Formula  Space group  System  Method  Remark  Result
SiCO4  #20  N_O (site 1 of 2), 12.5% N doping  DFT (PBEsol)  -  net spin moment of the cell 1 μB; largest spin moment on one atom 0.795 μB
In8Te4SeS3  -  free-standing 2D crystal  DFT (r2SCAN)  doubtful  ionization potential 5.36 eV